EAM (force field) run on Ti2MoAl [Fm-3m, no. 225] finished: cell volume per atom = 17.5 Å3/atom
DFT-HSE06 run on MgSc4Zr [P4/mmm, no. 123] finished: cell volume per atom = 24.2 Å3/atom